TiN(001)/HfO2(010)/TiN(001) heterostructure with HfO2 in the monoclinic phase, Ti atom (bonded to 5 N at 1.99 to 2.14 Å and 1 F at 2.16 Å; bonded to the added F; in the electrode's outer plane) at interstitial F (2.0 Å into the monoclinic HfO2(010) from the electrode's outer plane) in a stack by LAK ΔSCF on r2SCAN geometries (remark: atoms' shifts narrowly missed their lab check; one small model of the interface; the stack has a lower, rebuilt form; includes a wider rearrangement of the stack; atoms move off their sites) -> change in the same atom's Ti 2p binding energy on introducing the defect -0.07 eV